| Formula | Case | Theory | Remark | Quadrupole coupling constant C_Q of ¹¹⁵In [MHz] | Quadrupolar asymmetry parameter ηQ |
|---|---|---|---|---|---|
| amorphous ternary oxide containing indium and zinc in a mole ratio of 5 to 1 | In atom (bonded to 5 O; to 6 O without the defect; 3.20 Å from the defect) at interstitial H (charge -1; as a hydroxyl; nearest metals Zn at 2.4 Å, In at 2.6 Å, In at 2.9 Å, In at 3.0 Å and In at 3.0 Å) | r²SCAN | such values missed their lab check, which had only other elements; a learned potential made the glass; the structure isn't a minimum in HSE06; it may ionize in a larger cell; metals trap two of the electrons, and in HSE06 such forms are almost never as stable as charge +1; includes a lasting rearrangement of the glass | 196 | 0.36 |